a free-standing (111) film of 5 cation layers cut from monoclinic (P21/c) HfO2, with 2 × (O replaced by NH) on each face per 49 Å² cell by r2SCAN+rVV10 (remark: not checked against measurements) → average surface M–N_4c bond length 2.13 angstrom, mean Bader charge qB of μ_4-N at the surface -1.70 e, average M–NH2 bond length for surface NH2 coordinated to 2 cations 2.30 angstrom, average Bader charge on surface NH2 groups coordinated to 2 metal atoms -0.64 e, average surface M–O_2c bond length 2.01 angstrom, mean Bader charge qB of μ_2-O at the surface -1.29 e